PBEsol predicts that Si: silicon with 1 C and 2 H added, structure f76d47 has an energy from the start of -0.25 eV.
PBEsol gives HfO2: monoclinic HfO2 with 1 F, 1 La and 1 O added, and 1 Hf removed, in charge state −2, structure 4c7dd1 an energy from the start of 0.57 eV.